Calculated properties

Task: estimate the PBEsol result for TaW (Cmmm).
Answer: volume 16.5 Å³/atom

Q: What does PBE give for ZnSnO3 (C2/m)?
A: The elastic Debye temperature is 339.7 K.

Q: What does r2SCAN give for Ta substituting for Zr in D023 ZrAl3 (I4/mmm) (25% Ta)?
A: The density of states within about 0.4 eV of the Fermi level is 0.258 states/eV per atom.

Q: What does PBE give for the neutral Cd vacancy (V_Cd) in Cd2SnSe3 (P-3m1) (24-atom supercell)?
A: The density of states within about 0.4 eV of the Fermi level is 0.206 states/eV per atom.